First-principles data

MACE-MPA-0 (machine-learned potential) run on Ca₄CSeI₂ (C2/m) finished: bulk modulus B0 = 35 GPa